| formula | system | method | remark | relaxation volume of the defect with charge 0 [Å3] |
|---|---|---|---|---|
| α-alumina | Hf_Al–Hf_Al pair, in its lowest form at each charge | DD-r2SCAN | the spin is unsure; not checked against measurements | 23.3 |